First-principles data

formula; system; theory; remark; mean solute segregation energy relative to the most stable bulk Mo site (negative for binding) [eV]
O at the asymmetric 61.9° grain boundary (1 -5 5)/(-7 -1 1) (Σ17) in bcc Mo; most stable arrangement found, 2.82 solute atoms per nm²; RPBE; "not checked against measurements; the solute changed the boundary's structure; a lower structure may exist"; -2.47